r²SCAN+rVV10 gives C₃₂H₂₄Br₄N₈O₁₀Zn in #2 an energy of formation of -0.2 eV per atom.